Relaxed structures from a DFT study of these cases:
- Si3H8 adsorbed on bare Si0.5Ge0.5(100), with buckled dimers (p(2×2))
- the reaction Si3H8 → SiH(SiH3)2* + H* on bare Si0.5Ge0.5(100), with buckled dimers (p(2×2))
- the reaction Si3H8 → SiH2(SiH3)* + SiH3* on bare Si0.5Ge0.5(100), with buckled dimers (p(2×2))
- the reaction Si3H8 → Si2H5* + SiH3* on bare Si0.5Ge0.5(100), with buckled dimers (p(2×2))

They can include metastable forms and reference structures, such as a clean host or a free molecule. Learned potentials proposed many of the starting structures, and made any amorphous part.

A slab (Ge28H24Si31), relaxed in r2SCAN+rVV10 with the first 32 atoms held:
83
Lattice="11.0667 0 0 0 11.0667 0 0 0 30" pbc="T T F"
H 3.598 0.842 6.015
H 9.121 0.841 6.006
H 4.704 1.916 6.021
H 10.257 1.954 6.036
H 0.807 3.582 6.037
H 6.372 3.599 6.017
H 1.93 4.685 6.029
H 7.483 4.721 6.046
H 9.133 6.326 6.044
H 3.584 6.371 6
H 4.724 7.488 6.036
H 10.237 7.505 6.044
H 0.831 9.102 6.049
H 6.342 9.119 6.042
H 1.928 10.234 6.017
H 7.467 10.225 6.018
Ge 2.767 0 6.959
Ge 8.3 0 6.959
Si 0 2.767 6.959
Ge 5.533 2.767 6.959
Ge 2.767 5.533 6.959
Si 8.3 5.533 6.959
Si 0 8.3 6.959
Si 5.533 8.3 6.959
Si 1.383 1.383 8.343
Ge 6.917 1.383 8.343
Si 4.15 4.15 8.343
Ge 9.683 4.15 8.343
Si 1.383 6.917 8.343
Si 6.917 6.917 8.343
Ge 4.15 9.683 8.343
Ge 9.683 9.683 8.343
Si 2.717 2.817 9.674
Si 0.049 5.513 9.696
Ge 5.546 5.529 9.719
Ge 2.768 8.263 9.741
Si 8.237 8.324 9.688
Si 5.532 11.057 9.719
Ge 0.006 0.027 9.768
Ge 8.345 2.733 9.786
Ge 4.092 1.392 10.994
Ge 9.638 6.894 10.956
Si 1.361 4.141 11.135
Si 6.93 4.14 11.058
Si 1.431 9.692 11.067
Si 9.729 1.388 11.227
Ge 4.185 6.913 11.221
Ge 6.885 9.684 11.182
Si 8.275 5.543 12.35
Ge 5.552 2.747 12.376
Ge 11.047 8.293 12.351
Si 2.776 11.044 12.406
Ge 8.292 0.051 12.635
Si 0.057 2.749 12.569
Ge 2.771 5.468 12.606
Si 5.497 8.343 12.661
Si 6.96 6.856 13.819
Si 1.544 1.404 13.89
Ge 9.574 4.123 13.856
Si 9.733 9.643 13.864
Si 4.062 9.793 13.911
Ge 6.856 1.511 14.006
Ge 4.126 3.945 13.973
Ge 1.486 7.071 13.971
Si 10.527 6.122 14.648
Si 0.731 10.427 14.6
Si 6.169 4.859 14.796
Si 4.981 0.514 15.132
Ge 8.804 7.785 15.079
Ge 7.898 3.225 15.543
Ge 2.379 8.866 15.465
Ge 3.181 2.241 15.56
H 4.919 7.576 16.304
H 5.42 0 16.472
H 5.729 5.284 16.461
Si 5.273 6.522 17.283
Si 8.48 8.47 17.333
H 7.765 9.775 17.282
H 4.067 6.012 17.978
H 9.809 8.678 17.969
Si 7.16 7.001 18.58
H 7.849 5.712 18.85
H 6.723 7.601 19.869

A slab (Ge28H24Si31), relaxed in r2SCAN+rVV10 with the first 32 atoms held:
83
Lattice="11.0667 0 0 0 11.0667 0 0 0 30" pbc="T T F"
H 3.598 0.842 6.015
H 9.121 0.841 6.006
H 4.704 1.916 6.021
H 10.257 1.954 6.036
H 0.807 3.582 6.037
H 6.372 3.599 6.017
H 1.93 4.685 6.029
H 7.483 4.721 6.046
H 9.133 6.326 6.044
H 3.584 6.371 6
H 4.724 7.488 6.036
H 10.237 7.505 6.044
H 0.831 9.102 6.049
H 6.342 9.119 6.042
H 1.928 10.234 6.017
H 7.467 10.225 6.018
Ge 2.767 0 6.959
Ge 8.3 0 6.959
Si 0 2.767 6.959
Ge 5.533 2.767 6.959
Ge 2.767 5.533 6.959
Si 8.3 5.533 6.959
Si 0 8.3 6.959
Si 5.533 8.3 6.959
Si 1.383 1.383 8.343
Ge 6.917 1.383 8.343
Si 4.15 4.15 8.343
Ge 9.683 4.15 8.343
Si 1.383 6.917 8.343
Si 6.917 6.917 8.343
Ge 4.15 9.683 8.343
Ge 9.683 9.683 8.343
Si 2.712 2.825 9.669
Si 0.044 5.516 9.7
Ge 5.547 5.517 9.725
Ge 2.763 8.266 9.739
Si 8.254 8.313 9.689
Si 5.545 11.06 9.717
Ge 11.06 0.042 9.761
Ge 8.346 2.722 9.794
Ge 4.111 1.418 10.973
Ge 9.658 6.902 10.982
Si 1.403 9.695 11.038
Si 1.345 4.131 11.137
Si 6.956 4.148 11.072
Ge 4.176 6.904 11.218
Ge 6.909 9.688 11.17
Si 9.723 1.384 11.256
Si 2.732 0.039 12.316
Ge 5.549 2.775 12.408
Si 8.284 5.548 12.377
Ge 11.032 8.342 12.361
Si 0.048 2.756 12.602
Ge 2.744 5.468 12.607
Si 5.554 8.298 12.616
Ge 8.348 11.04 12.677
Si 4.072 9.793 13.73
Si 1.508 1.327 13.855
Ge 9.577 4.152 13.91
Si 7.033 6.907 13.875
Ge 1.337 6.984 13.944
Ge 6.931 1.51 14.009
Ge 4.086 3.986 14.042
Si 9.727 9.524 13.961
Si 6.194 4.859 14.648
Si 10.285 6.27 14.706
Si 4.849 0.644 14.825
Si 0.457 10.63 15.041
Ge 2.26 8.958 15.081
Ge 3.081 2.238 15.545
Ge 7.844 3.28 15.543
Ge 8.655 7.89 15.477
H 5.395 10.954 16.346
H 4.207 7.363 17.061
Si 3.345 8.573 17.165
Si 0.035 0.076 17.284
H 10.202 1.254 17.405
Si 4.79 10.358 17.663
H 10.459 9.978 17.949
H 1.304 0.372 18.004
H 4.168 0.457 18.329
H 2.443 8.423 18.339
H 6.049 9.965 18.346

A slab (Ge28H24Si31), relaxed in r2SCAN+rVV10 with the first 32 atoms held:
83
Lattice="11.0667 0 0 0 11.0667 0 0 0 30" pbc="T T F"
H 3.598 0.842 6.015
H 9.121 0.841 6.006
H 4.704 1.916 6.021
H 10.257 1.954 6.036
H 0.807 3.582 6.037
H 6.372 3.599 6.017
H 1.93 4.685 6.029
H 7.483 4.721 6.046
H 9.133 6.326 6.044
H 3.584 6.371 6
H 4.724 7.488 6.036
H 10.237 7.505 6.044
H 0.831 9.102 6.049
H 6.342 9.119 6.042
H 1.928 10.234 6.017
H 7.467 10.225 6.018
Ge 2.767 0 6.959
Ge 8.3 0 6.959
Si 0 2.767 6.959
Ge 5.533 2.767 6.959
Ge 2.767 5.533 6.959
Si 8.3 5.533 6.959
Si 0 8.3 6.959
Si 5.533 8.3 6.959
Si 1.383 1.383 8.343
Ge 6.917 1.383 8.343
Si 4.15 4.15 8.343
Ge 9.683 4.15 8.343
Si 1.383 6.917 8.343
Si 6.917 6.917 8.343
Ge 4.15 9.683 8.343
Ge 9.683 9.683 8.343
Si 2.708 2.828 9.672
Si 0.036 5.53 9.71
Ge 5.543 5.516 9.725
Ge 2.769 8.259 9.737
Si 8.253 8.313 9.692
Si 5.554 11.049 9.711
Ge 0.003 0.042 9.754
Ge 8.334 2.73 9.791
Ge 4.11 1.397 10.954
Ge 9.649 6.917 11.008
Si 1.39 9.672 11.032
Si 1.352 4.149 11.142
Si 6.958 4.165 11.082
Si 9.722 1.386 11.224
Ge 4.178 6.896 11.222
Ge 6.901 9.673 11.178
Si 2.786 11.028 12.296
Ge 5.532 2.759 12.38
Si 8.297 5.534 12.408
Ge 0.016 8.317 12.399
Si 11.059 2.803 12.569
Ge 2.68 5.548 12.634
Si 5.558 8.271 12.635
Ge 8.379 11.031 12.643
Si 1.428 1.28 13.704
Si 4 9.646 13.794
Ge 9.623 4.246 13.927
Si 7.087 6.942 13.918
Ge 6.991 1.525 13.959
Ge 4.185 4.129 13.973
Ge 1.314 7.059 14.025
Si 9.682 9.49 13.973
Si 4.997 0.472 14.688
Si 6.326 4.881 14.684
Si 0.639 10.389 14.728
Ge 3.237 2.125 15.042
Si 10.498 6.114 15.171
Ge 7.924 3.25 15.518
Ge 8.717 7.862 15.541
Ge 2.409 8.82 15.48
H 0.164 0.131 16.343
H 5.149 10.956 16.39
H 10.93 5.611 16.515
Si 2.8 1.703 17.364
Si 0.809 0.508 17.699
Si 4.683 0.4 17.804
H 5.857 1.203 18.228
H 10.839 1.358 18.34
H 2.782 2.889 18.265
H 0.966 10.293 18.422
H 4.569 10.228 18.607

A slab (Ge28H24Si31), relaxed in r2SCAN+rVV10 with the first 32 atoms held:
83
Lattice="11.0667 0 0 0 11.0667 0 0 0 30" pbc="T T F"
H 3.598 0.842 6.015
H 9.121 0.841 6.006
H 4.704 1.916 6.021
H 10.257 1.954 6.036
H 0.807 3.582 6.037
H 6.372 3.599 6.017
H 1.93 4.685 6.029
H 7.483 4.721 6.046
H 9.133 6.326 6.044
H 3.584 6.371 6
H 4.724 7.488 6.036
H 10.237 7.505 6.044
H 0.831 9.102 6.049
H 6.342 9.119 6.042
H 1.928 10.234 6.017
H 7.467 10.225 6.018
Ge 2.767 0 6.959
Ge 8.3 0 6.959
Si 0 2.767 6.959
Ge 5.533 2.767 6.959
Ge 2.767 5.533 6.959
Si 8.3 5.533 6.959
Si 0 8.3 6.959
Si 5.533 8.3 6.959
Si 1.383 1.383 8.343
Ge 6.917 1.383 8.343
Si 4.15 4.15 8.343
Ge 9.683 4.15 8.343
Si 1.383 6.917 8.343
Si 6.917 6.917 8.343
Ge 4.15 9.683 8.343
Ge 9.683 9.683 8.343
Si 2.716 2.811 9.674
Si 0.047 5.527 9.7
Ge 5.556 5.512 9.733
Ge 2.775 8.255 9.74
Si 8.24 8.319 9.684
Si 5.538 11.048 9.714
Ge 11.063 0.055 9.755
Ge 8.342 2.73 9.791
Ge 4.115 1.394 10.993
Ge 9.622 6.893 10.972
Si 1.411 9.702 11.016
Si 1.36 4.141 11.123
Si 6.959 4.138 11.091
Si 9.725 1.398 11.243
Ge 4.19 6.902 11.232
Ge 6.884 9.678 11.173
Ge 11.029 8.363 12.309
Ge 5.508 2.777 12.414
Si 8.285 5.549 12.401
Si 2.76 11.037 12.36
Ge 8.307 0.015 12.635
Si 0.026 2.806 12.578
Ge 2.771 5.443 12.606
Si 5.585 8.261 12.661
Si 1.518 1.408 13.817
Ge 1.314 6.999 13.807
Si 4.139 9.756 13.837
Ge 9.571 4.174 13.929
Si 7.047 6.841 13.907
Si 9.597 9.513 13.929
Ge 6.983 1.56 14.046
Ge 4.196 4.029 14.026
Si 0.516 10.516 14.525
Si 4.865 0.751 14.665
Si 10.377 6.238 14.845
Si 6.097 5.04 15.122
Ge 2.244 8.895 15.06
Ge 3.146 2.255 15.495
Ge 8.647 7.885 15.504
Ge 7.888 3.303 15.613
H 2.174 5.136 16.378
H 10.946 5.824 16.516
H 4.425 7.099 16.781
Si 5.312 5.945 17.124
Si 1.278 5.969 17.213
Si 1.852 8.248 17.324
H 0.642 8.972 17.803
H 4.48 4.984 17.901
H 6.375 6.463 18.023
H 2.944 8.443 18.307
H 1.008 5.311 18.518

A slab (Ge28H24Si31), relaxed in r2SCAN+rVV10 with the first 32 atoms held:
83
Lattice="11.0667 0 0 0 11.0667 0 0 0 30" pbc="T T F"
H 3.598 0.842 6.015
H 9.121 0.841 6.006
H 4.704 1.916 6.021
H 10.257 1.954 6.036
H 0.807 3.582 6.037
H 6.372 3.599 6.017
H 1.93 4.685 6.029
H 7.483 4.721 6.046
H 9.133 6.326 6.044
H 3.584 6.371 6
H 4.724 7.488 6.036
H 10.237 7.505 6.044
H 0.831 9.102 6.049
H 6.342 9.119 6.042
H 1.928 10.234 6.017
H 7.467 10.225 6.018
Ge 2.767 0 6.959
Ge 8.3 0 6.959
Si 0 2.767 6.959
Ge 5.533 2.767 6.959
Ge 2.767 5.533 6.959
Si 8.3 5.533 6.959
Si 0 8.3 6.959
Si 5.533 8.3 6.959
Si 1.383 1.383 8.343
Ge 6.917 1.383 8.343
Si 4.15 4.15 8.343
Ge 9.683 4.15 8.343
Si 1.383 6.917 8.343
Si 6.917 6.917 8.343
Ge 4.15 9.683 8.343
Ge 9.683 9.683 8.343
Si 2.713 2.82 9.673
Si 0.04 5.513 9.699
Ge 5.536 5.53 9.717
Ge 2.763 8.266 9.744
Si 8.247 8.309 9.686
Si 5.542 11.064 9.722
Ge 0.015 0.036 9.764
Ge 8.353 2.717 9.788
Ge 4.081 1.391 10.998
Si 6.963 4.166 11.036
Ge 9.673 6.923 10.979
Si 1.348 4.131 11.132
Si 1.422 9.696 11.062
Si 9.735 1.379 11.243
Ge 4.172 6.903 11.227
Ge 6.893 9.674 11.164
Si 8.286 5.55 12.348
Si 2.758 0 12.409
Ge 5.547 2.803 12.359
Ge 11.041 8.35 12.368
Si 0.079 2.723 12.596
Ge 2.688 5.51 12.608
Si 5.523 8.318 12.636
Ge 8.391 10.99 12.63
Ge 9.668 4.223 13.829
Si 7.051 6.939 13.844
Si 1.47 1.268 13.9
Ge 6.879 1.385 13.898
Ge 1.391 7.115 13.946
Si 3.994 9.655 13.905
Ge 4.03 3.985 14
Si 9.75 9.523 13.977
Si 4.76 0.631 14.639
Si 6.06 4.988 14.625
Si 10.405 6.283 14.807
Ge 7.767 3.321 15.109
Si 0.505 10.536 15.093
Ge 3.121 2.199 15.501
Ge 8.658 7.892 15.489
Ge 2.328 8.816 15.538
H 0.075 11.036 16.439
H 0.612 3.572 16.484
H 10.927 5.874 16.478
H 8.844 1.438 17.388
Si 8.075 2.712 17.386
Si 0.211 4.672 17.392
H 6.744 2.47 18.007
H 1.38 5.174 18.156
Si 9.309 4.285 18.593
H 8.598 5.584 18.714
H 9.664 3.798 19.954

A slab (Ge28H24Si31), relaxed in r2SCAN+rVV10 with the first 32 atoms held:
83
Lattice="11.0667 0 0 0 11.0667 0 0 0 30" pbc="T T F"
H 3.598 0.842 6.015
H 9.121 0.841 6.006
H 4.704 1.916 6.021
H 10.257 1.954 6.036
H 0.807 3.582 6.037
H 6.372 3.599 6.017
H 1.93 4.685 6.029
H 7.483 4.721 6.046
H 9.133 6.326 6.044
H 3.584 6.371 6
H 4.724 7.488 6.036
H 10.237 7.505 6.044
H 0.831 9.102 6.049
H 6.342 9.119 6.042
H 1.928 10.234 6.017
H 7.467 10.225 6.018
Ge 2.767 0 6.959
Ge 8.3 0 6.959
Si 0 2.767 6.959
Ge 5.533 2.767 6.959
Ge 2.767 5.533 6.959
Si 8.3 5.533 6.959
Si 0 8.3 6.959
Si 5.533 8.3 6.959
Si 1.383 1.383 8.343
Ge 6.917 1.383 8.343
Si 4.15 4.15 8.343
Ge 9.683 4.15 8.343
Si 1.383 6.917 8.343
Si 6.917 6.917 8.343
Ge 4.15 9.683 8.343
Ge 9.683 9.683 8.343
Si 2.717 2.823 9.673
Si 0.042 5.515 9.698
Ge 5.532 5.53 9.718
Ge 2.765 8.263 9.743
Si 8.245 8.317 9.684
Si 5.541 11.065 9.721
Ge 0.015 0.025 9.771
Ge 8.352 2.716 9.785
Ge 4.08 1.387 10.999
Si 6.951 4.154 11.031
Ge 9.666 6.924 10.97
Si 1.356 4.138 11.13
Si 1.42 9.674 11.074
Si 9.733 1.379 11.24
Ge 4.172 6.909 11.23
Ge 6.893 9.682 11.166
Si 8.268 5.556 12.323
Ge 5.549 2.791 12.374
Ge 11.026 8.328 12.396
Si 2.749 11.065 12.401
Si 0.082 2.73 12.576
Ge 2.694 5.515 12.618
Si 5.521 8.332 12.636
Ge 8.383 11.004 12.639
Ge 9.685 4.246 13.785
Si 7.043 6.942 13.831
Si 1.464 1.276 13.886
Ge 6.896 1.403 13.94
Si 4.014 9.7 13.898
Ge 4.038 3.99 14.005
Ge 1.433 7.11 14.019
Si 9.745 9.539 13.982
Si 6.072 4.99 14.633
Si 4.763 0.673 14.666
Si 10.381 6.338 14.694
Ge 7.814 3.353 15.107
Si 0.498 10.556 15.092
Ge 3.087 2.229 15.507
Ge 8.66 7.887 15.465
Ge 2.35 8.872 15.544
H 0.065 11.059 16.435
H 10.572 5.236 17.105
Si 8.351 3.008 17.399
H 9.206 1.787 17.455
H 5.685 1.43 17.943
H 5.431 3.822 18.193
Si 9.577 4.849 18.156
H 8.681 6.008 18.387
Si 6.314 2.663 18.486
H 10.316 4.526 19.403
H 6.47 2.52 19.956

A slab (Ge28H24Si31), relaxed in r2SCAN+rVV10 with the first 32 atoms held:
83
Lattice="11.0667 0 0 0 11.0667 0 0 0 30" pbc="T T F"
H 3.598 0.842 6.015
H 9.121 0.841 6.006
H 4.704 1.916 6.021
H 10.257 1.954 6.036
H 0.807 3.582 6.037
H 6.372 3.599 6.017
H 1.93 4.685 6.029
H 7.483 4.721 6.046
H 9.133 6.326 6.044
H 3.584 6.371 6
H 4.724 7.488 6.036
H 10.237 7.505 6.044
H 0.831 9.102 6.049
H 6.342 9.119 6.042
H 1.928 10.234 6.017
H 7.467 10.225 6.018
Ge 2.767 0 6.959
Ge 8.3 0 6.959
Si 0 2.767 6.959
Ge 5.533 2.767 6.959
Ge 2.767 5.533 6.959
Si 8.3 5.533 6.959
Si 0 8.3 6.959
Si 5.533 8.3 6.959
Si 1.383 1.383 8.343
Ge 6.917 1.383 8.343
Si 4.15 4.15 8.343
Ge 9.683 4.15 8.343
Si 1.383 6.917 8.343
Si 6.917 6.917 8.343
Ge 4.15 9.683 8.343
Ge 9.683 9.683 8.343
Si 2.71 2.827 9.672
Si 0.045 5.522 9.699
Ge 5.543 5.521 9.721
Ge 2.77 8.256 9.742
Si 8.243 8.324 9.687
Si 5.538 11.064 9.718
Ge 0.006 0.031 9.765
Ge 8.348 2.717 9.788
Ge 4.104 1.419 10.985
Ge 9.655 6.919 10.968
Si 1.348 4.14 11.139
Si 6.958 4.152 11.052
Si 1.426 9.691 11.051
Si 9.729 1.377 11.242
Ge 4.175 6.893 11.23
Ge 6.885 9.682 11.174
Si 8.293 5.549 12.345
Ge 5.561 2.784 12.399
Ge 0.001 8.318 12.384
Si 2.777 11.063 12.358
Si 0.042 2.758 12.583
Ge 2.732 5.472 12.63
Si 5.532 8.301 12.636
Ge 8.338 11.048 12.651
Si 1.492 1.328 13.85
Si 7.016 6.871 13.834
Si 4.034 9.72 13.835
Ge 9.591 4.175 13.876
Ge 6.939 1.512 13.99
Ge 4.061 3.955 14.049
Ge 1.43 7.052 14.016
Si 9.643 9.503 13.966
Si 6.178 4.828 14.625
Si 0.641 10.357 14.595
Si 10.371 6.271 14.674
Si 4.892 0.595 14.807
Ge 8.644 7.818 15.45
Ge 7.863 3.291 15.52
Ge 2.377 8.87 15.464
Ge 3.107 2.176 15.567
H 5.318 7.501 16.246
H 8.753 0.049 16.379
H 5.382 10.922 16.356
Si 5.451 8.001 17.638
Si 5.95 10.297 17.667
Si 8.213 10.92 17.748
H 6.566 7.288 18.313
H 4.188 7.771 18.38
H 8.969 9.845 18.437
H 8.33 1.119 18.513
H 5.156 11.012 18.702

A slab (Ge28H24Si31), relaxed in r2SCAN+rVV10 with the first 32 atoms held:
83
Lattice="11.0667 0 0 0 11.0667 0 0 0 30" pbc="T T F"
H 3.598 0.842 6.015
H 9.121 0.841 6.006
H 4.704 1.916 6.021
H 10.257 1.954 6.036
H 0.807 3.582 6.037
H 6.372 3.599 6.017
H 1.93 4.685 6.029
H 7.483 4.721 6.046
H 9.133 6.326 6.044
H 3.584 6.371 6
H 4.724 7.488 6.036
H 10.237 7.505 6.044
H 0.831 9.102 6.049
H 6.342 9.119 6.042
H 1.928 10.234 6.017
H 7.467 10.225 6.018
Ge 2.767 0 6.959
Ge 8.3 0 6.959
Si 0 2.767 6.959
Ge 5.533 2.767 6.959
Ge 2.767 5.533 6.959
Si 8.3 5.533 6.959
Si 0 8.3 6.959
Si 5.533 8.3 6.959
Si 1.383 1.383 8.343
Ge 6.917 1.383 8.343
Si 4.15 4.15 8.343
Ge 9.683 4.15 8.343
Si 1.383 6.917 8.343
Si 6.917 6.917 8.343
Ge 4.15 9.683 8.343
Ge 9.683 9.683 8.343
Si 2.713 2.822 9.668
Si 0.045 5.527 9.705
Ge 5.55 5.514 9.729
Ge 2.773 8.255 9.741
Si 8.256 8.312 9.69
Si 5.545 11.05 9.708
Ge 11.057 0.046 9.757
Ge 8.336 2.732 9.794
Ge 4.131 1.417 10.963
Ge 9.638 6.89 11.001
Si 1.405 9.692 11.021
Si 1.356 4.148 11.131
Si 6.947 4.146 11.089
Si 9.718 1.392 11.242
Ge 4.18 6.895 11.233
Ge 6.899 9.677 11.161
Si 2.754 0.017 12.293
Ge 5.509 2.783 12.408
Si 8.26 5.555 12.411
Ge 11.056 8.341 12.368
Ge 8.305 0.009 12.646
Si 0.021 2.799 12.571
Ge 2.776 5.433 12.634
Si 5.585 8.268 12.631
Si 4.113 9.783 13.717
Si 1.541 1.409 13.779
Ge 9.545 4.136 13.935
Si 7.007 6.843 13.922
Ge 1.324 6.937 13.945
Si 9.63 9.518 13.929
Ge 6.938 1.557 14.008
Ge 4.195 4.004 14.048
Si 0.512 10.573 14.648
Si 10.258 6.255 14.705
Si 4.861 0.663 14.769
Ge 2.286 8.927 15.014
Si 6.075 5.04 15.148
Ge 3.1 2.236 15.506
Ge 8.64 7.886 15.472
Ge 7.845 3.274 15.607
H 0.353 0.081 16.365
H 5.34 10.91 16.357
H 5.637 5.554 16.487
Si 2.688 9.328 17.346
Si 4.683 10.508 17.704
Si 0.809 10.639 17.78
H 2.695 8.138 18.242
H 10.702 9.84 18.209
H 5.722 9.646 18.325
H 4.536 0.712 18.449
H 0.931 0.812 18.583

A slab (Ge28H24Si31), relaxed in r2SCAN+rVV10 with the first 32 atoms held:
83
Lattice="11.0667 0 0 0 11.0667 0 0 0 30" pbc="T T F"
H 3.598 0.842 6.015
H 9.121 0.841 6.006
H 4.704 1.916 6.021
H 10.257 1.954 6.036
H 0.807 3.582 6.037
H 6.372 3.599 6.017
H 1.93 4.685 6.029
H 7.483 4.721 6.046
H 9.133 6.326 6.044
H 3.584 6.371 6
H 4.724 7.488 6.036
H 10.237 7.505 6.044
H 0.831 9.102 6.049
H 6.342 9.119 6.042
H 1.928 10.234 6.017
H 7.467 10.225 6.018
Ge 2.767 0 6.959
Ge 8.3 0 6.959
Si 0 2.767 6.959
Ge 5.533 2.767 6.959
Ge 2.767 5.533 6.959
Si 8.3 5.533 6.959
Si 0 8.3 6.959
Si 5.533 8.3 6.959
Si 1.383 1.383 8.343
Ge 6.917 1.383 8.343
Si 4.15 4.15 8.343
Ge 9.683 4.15 8.343
Si 1.383 6.917 8.343
Si 6.917 6.917 8.343
Ge 4.15 9.683 8.343
Ge 9.683 9.683 8.343
Si 2.711 2.827 9.672
Si 0.04 5.527 9.702
Ge 5.542 5.519 9.724
Ge 2.77 8.256 9.742
Si 8.242 8.325 9.686
Si 5.542 11.059 9.715
Ge 0.007 0.033 9.763
Ge 8.349 2.717 9.788
Ge 4.106 1.407 10.976
Ge 9.651 6.929 10.976
Si 1.422 9.69 11.048
Si 1.348 4.142 11.135
Si 6.962 4.151 11.055
Si 9.726 1.371 11.241
Ge 4.18 6.9 11.232
Ge 6.885 9.681 11.177
Ge 5.555 2.769 12.394
Si 8.286 5.553 12.352
Ge 0.007 8.327 12.387
Si 2.78 11.059 12.354
Si 0.036 2.759 12.572
Ge 2.722 5.489 12.621
Si 5.541 8.301 12.648
Ge 8.347 11.033 12.658
Si 1.484 1.323 13.825
Ge 9.585 4.182 13.845
Si 7.03 6.885 13.866
Si 4.038 9.714 13.86
Ge 6.966 1.497 14.028
Ge 4.074 3.979 14.013
Ge 1.4 7.064 13.981
Si 9.639 9.484 13.993
Si 6.187 4.841 14.627
Si 0.638 10.352 14.594
Si 4.84 0.676 14.66
Si 10.414 6.197 14.82
Ge 3.106 2.198 15.494
Ge 7.885 3.312 15.506
Ge 8.653 7.811 15.525
Ge 2.358 8.849 15.476
H 10.861 2.02 16.274
H 10.851 5.475 16.415
H 3.171 5.585 16.382
Si 10.958 2.528 17.665
Si 0.375 4.827 17.703
Si 2.641 5.436 17.76
H 1 1.832 18.368
H 9.685 2.284 18.386
H 3.393 4.371 18.471
H 2.78 6.72 18.491
H 10.671 5.52 18.769

A slab (Ge28H24Si31), relaxed in r2SCAN+rVV10 with the first 32 atoms held:
83
Lattice="11.0667 0 0 0 11.0667 0 0 0 30" pbc="T T F"
H 3.598 0.842 6.015
H 9.121 0.841 6.006
H 4.704 1.916 6.021
H 10.257 1.954 6.036
H 0.807 3.582 6.037
H 6.372 3.599 6.017
H 1.93 4.685 6.029
H 7.483 4.721 6.046
H 9.133 6.326 6.044
H 3.584 6.371 6
H 4.724 7.488 6.036
H 10.237 7.505 6.044
H 0.831 9.102 6.049
H 6.342 9.119 6.042
H 1.928 10.234 6.017
H 7.467 10.225 6.018
Ge 2.767 0 6.959
Ge 8.3 0 6.959
Si 0 2.767 6.959
Ge 5.533 2.767 6.959
Ge 2.767 5.533 6.959
Si 8.3 5.533 6.959
Si 0 8.3 6.959
Si 5.533 8.3 6.959
Si 1.383 1.383 8.343
Ge 6.917 1.383 8.343
Si 4.15 4.15 8.343
Ge 9.683 4.15 8.343
Si 1.383 6.917 8.343
Si 6.917 6.917 8.343
Ge 4.15 9.683 8.343
Ge 9.683 9.683 8.343
Si 2.711 2.825 9.674
Si 0.036 5.519 9.7
Ge 5.542 5.517 9.723
Ge 2.768 8.268 9.737
Si 8.243 8.32 9.69
Si 5.545 11.055 9.716
Ge 0.012 0.033 9.765
Ge 8.349 2.719 9.787
Ge 4.075 1.37 10.976
Ge 9.637 6.899 10.977
Si 1.351 4.146 11.135
Si 6.948 4.135 11.061
Si 1.401 9.665 11.06
Si 9.733 1.385 11.235
Ge 4.186 6.917 11.212
Ge 6.9 9.693 11.182
Ge 5.521 2.745 12.374
Si 8.261 5.536 12.374
Ge 11.013 8.319 12.372
Si 2.74 11.054 12.374
Si 0.032 2.781 12.58
Ge 2.69 5.556 12.594
Si 5.538 8.314 12.638
Ge 8.382 11.039 12.657
Si 1.394 1.262 13.821
Ge 4.159 4.127 13.934
Ge 9.619 4.22 13.885
Si 7.062 6.957 13.882
Si 4.029 9.706 13.863
Ge 7.037 1.552 14.002
Ge 1.438 7.146 14.005
Si 9.76 9.548 13.955
Si 4.984 0.593 14.602
Si 10.393 6.336 14.647
Si 6.271 4.915 14.66
Ge 3.224 2.185 15.102
Si 0.485 10.572 15.102
Ge 8.716 7.901 15.468
Ge 7.921 3.329 15.551
Ge 2.362 8.905 15.552
H 0.416 4.479 16.751
H 2.462 5.749 16.918
H 9.167 0.192 17.086
Si 10.641 0.397 17.08
H 10.89 1.864 17.148
Si 2.965 2.7 17.408
Si 1.674 4.646 17.532
H 4.328 2.977 17.941
H 2.385 1.552 18.151
H 0.139 10.845 18.308
H 1.33 5.011 18.929

A slab (Ge28H24Si31), relaxed in r2SCAN+rVV10 with the first 32 atoms held:
83
Lattice="11.0667 0 0 0 11.0667 0 0 0 30" pbc="T T F"
H 3.598 0.842 6.015
H 9.121 0.841 6.005
H 4.704 1.916 6.021
H 10.257 1.954 6.036
H 0.807 3.582 6.037
H 6.372 3.599 6.017
H 1.93 4.685 6.029
H 7.483 4.721 6.046
H 9.133 6.326 6.044
H 3.584 6.371 6
H 4.724 7.489 6.036
H 10.237 7.505 6.044
H 0.831 9.102 6.049
H 6.342 9.119 6.042
H 1.928 10.234 6.017
H 7.467 10.225 6.018
Ge 2.767 0 6.959
Ge 8.3 0 6.959
Si 0 2.767 6.959
Ge 5.533 2.767 6.959
Ge 2.767 5.533 6.959
Si 8.3 5.533 6.959
Si 0 8.3 6.959
Si 5.533 8.3 6.959
Si 1.383 1.383 8.343
Ge 6.917 1.383 8.343
Si 4.15 4.15 8.343
Ge 9.683 4.15 8.343
Si 1.383 6.917 8.343
Si 6.917 6.917 8.343
Ge 4.15 9.683 8.343
Ge 9.683 9.683 8.343
Si 2.713 2.824 9.679
Si 0.054 5.517 9.7
Ge 5.54 5.52 9.723
Ge 2.762 8.265 9.744
Si 8.247 8.313 9.683
Si 5.535 11.063 9.719
Ge 0.006 0.04 9.759
Ge 8.347 2.719 9.784
Ge 4.097 1.402 10.998
Si 6.944 4.133 11.049
Ge 9.657 6.907 10.964
Si 1.408 9.697 11.053
Si 9.739 1.391 11.236
Si 1.364 4.144 11.152
Ge 4.165 6.897 11.226
Ge 6.891 9.676 11.164
Si 8.32 5.495 12.321
Ge 5.526 2.785 12.407
Ge 0.006 8.306 12.359
Si 2.764 11.052 12.383
Ge 8.322 0.006 12.625
Si 0.037 2.776 12.592
Si 5.525 8.308 12.626
Ge 2.724 5.506 12.654
Si 7.009 6.818 13.753
Si 1.524 1.39 13.867
Ge 9.584 4.183 13.878
Si 9.732 9.605 13.912
Si 4.037 9.703 13.88
Ge 6.957 1.518 14.017
Ge 4.128 4.012 14.032
Ge 1.338 7.064 13.974
Si 4.844 0.68 14.643
Si 0.732 10.407 14.62
Si 6.218 4.878 14.84
Si 10.575 6.001 15.106
Ge 8.817 7.71 15.093
Ge 3.168 2.228 15.528
Ge 2.356 8.821 15.468
Ge 7.954 3.23 15.563
H 4.699 7.466 16.39
H 6.032 5.464 16.529
Si 5.78 6.854 17.201
Si 7.752 8.127 17.186
Si 11.059 5.454 17.326
H 7.284 9.538 17.284
H 0.944 4.311 17.362
H 0.613 6.617 18.014
H 9.828 5.075 18.069
H 8.568 7.807 18.386
H 5.252 6.429 18.524
